Computed values

r2SCANh predicts that LiBeZrAu [F-43m] has a calculated energy band gap of 1.4 eV. PBEsol+D3(BJ) gives the rubidium lithium antimonide RbLi2Sb [R-3m, #166] a frequency of the lowest Γ-point optical mode (negative values denote imaginary frequencies) of 56.39 cm⁻¹.